Calculated properties

GGA-PBE gives a neutral O vacancy (site 2 of 6) in La3YO6 in P3m1 (30-atom cell, from the pure elements) a defect formation energy of 6.2 eV.

rSCAN gives a neutral yttrium monovacancy in Ru2 Si2 Y1 in I4/mmm, tetragonal (25-atom host supercell, chemical potentials taken from the elemental phases) (remark: doubtful: it includes the strain energy of another functional's geometry) a defect formation energy of 5.1 eV.

SevenNet-l3i5 (machine-learned potential) predicts that neutral antisite tantalum on the scandium sublattice in C2 Sc1 Ta1 in R-3m, rhombohedral (28-atom host supercell, chemical potentials taken from the elemental phases) has a defect formation energy of -0.1 eV.

LDA predicts that a neutral hafnium monovacancy in Hf1 O4 Zr1 in P-4m2, tetragonal (24-atom host supercell, chemical potentials taken from the elemental phases) (remark: doubtful: it includes the strain energy of another functional's geometry) has a defect formation energy of 17.7 eV.

PET-OMAD-S (machine-learned potential) gives neutral antisite silicon on the germanium sublattice (next to 4 Si) in Ge3 Si2 Sn1 in P3m1, trigonal (24-atom host supercell, chemical potentials taken from the elemental phases) a defect formation energy of 0.1 eV.

GGA-PBE gives a neutral phosphorus monovacancy in zincblende InP (In-rich limit, 32-atom supercell) a defect formation energy of 2.2 eV.

GGA-PBEsol predicts that a neutral Ge-on-Sn antisite in Sn2GeSi5 in Cmm2 (32-atom cell, from the pure elements) has a defect formation energy of -0.3 eV.

PET-OMat-S (machine-learned potential) predicts that a neutral selenium monovacancy (site 2 of 2) in Mn6 Se5 Te1 in R32, rhombohedral (24-atom host supercell, chemical potentials taken from the elemental phases) has a defect formation energy of 2.6 eV.

PET-MAD-S 1.6+D3(BJ) (machine-learned potential) gives a neutral selenium monovacancy in antifluorite K2Se (Se-rich limit, 24-atom supercell) a defect formation energy of 4.8 eV.

WC gives a neutral In-on-Al antisite (6-fold site) in InGaAl2O6 in Cm (30-atom cell, from the pure elements) (remark: doubtful: it includes the strain energy of another functional's geometry) a defect formation energy of 3.4 eV.

MACE-MPA-0 (machine-learned potential) gives a neutral Al vacancy in B2 NiAl in Pm-3m (32-atom cell, Ni-rich) a defect formation energy of 1.1 eV.

r²SCAN+rVV10 gives a neutral selenium monovacancy (site 3 of 7) in Mo1 Se7 Te1 W3 in Cm, monoclinic (24-atom host supercell, chemical potentials taken from the elemental phases) (remark: doubtful: it includes the strain energy of another functional's geometry) a defect formation energy of 3.7 eV.

GGA-PBEsol predicts that a neutral sulfur monovacancy in Cd1 S2 Zn1 in P-4m2, tetragonal (32-atom host supercell, chemical potentials taken from the elemental phases) has a defect formation energy of 2.7 eV.

GGA-PBE gives a neutral nitrogen self-interstitial in C1 N1 Ti2 in Pmm2, orthorhombic (32-atom host supercell, chemical potentials taken from the elemental phases) a defect formation energy of -0.2 eV.

GGA-PBEsol predicts that a neutral Si vacancy (site 1 of 2) in ZrSi5N8 in I-4 (28-atom cell, from the pure elements) has a defect formation energy of 7.5 eV.

r²SCAN predicts that a neutral oxygen monovacancy (next to 1 Ge and 2 Si) in Ge1 O8 Si2 Sn1 in Cmm2, orthorhombic (24-atom host supercell, chemical potentials taken from the elemental phases) (remark: doubtful: it includes the strain energy of another functional's geometry) has a defect formation energy of 4.9 eV.

PBE+D3(BJ) gives a neutral tantalum monovacancy (site 1 of 2) in Mo1 S8 Ta2 W1 in Pmm2, orthorhombic (24-atom host supercell, chemical potentials taken from the elemental phases) a defect formation energy of 6.4 eV.

rev-vdW-DF2 predicts that a neutral hafnium self-interstitial in Hf3 Se8 Ti1 in P2/m, monoclinic (24-atom host supercell, chemical potentials taken from the elemental phases) (remark: doubtful: it includes the strain energy of another functional's geometry) has a defect formation energy of -1.4 eV.

GGA-PBEsol predicts that a neutral oxygen monovacancy (5-fold site) in Ba1 O6 Sr1 Ti2 in I4mm, tetragonal (30-atom host supercell, chemical potentials taken from the elemental phases) has a defect formation energy of 5.5 eV.

PBE+D3(BJ) predicts that a neutral Zn-on-Mg antisite in MgZnO2 in R-3m (under +2.4% of biaxial strain in the (0001) plane ({111} on the underlying cubic axes), 28-atom cell, from the pure elements) (remark: doubtful: it includes the strain energy of another functional's geometry) has a defect formation energy of 2.9 eV.

PBE+D3(BJ) predicts that a neutral selenium monovacancy (site 3 of 4) in S1 Se4 Te1 Zn6 in P3m1, trigonal (36-atom host supercell, chemical potentials taken from the elemental phases) (remark: doubtful: it includes the strain energy of another functional's geometry) has a defect formation energy of 3.3 eV.

PET-OMat-S (machine-learned potential) gives neutral antisite zirconium on the aluminum sublattice (site 2 of 3) in tetragonal ZrAl3 (Zr-rich limit, 32-atom supercell) a defect formation energy of 0.1 eV.

r²SCAN+D3(BJ)-ATM gives a neutral tin monovacancy (site 3 of 3) in O4 Sn3 Zn1 in P-1, triclinic (32-atom host supercell, chemical potentials taken from the elemental phases) a defect formation energy of 2.4 eV.

r²SCAN predicts that a neutral nitrogen monovacancy (next to 6 Sc) in Al1 N4 Sc3 in P4/mmm, tetragonal (32-atom host supercell, chemical potentials taken from the elemental phases) (remark: doubtful: it includes the strain energy of another functional's geometry) has a defect formation energy of 4.6 eV.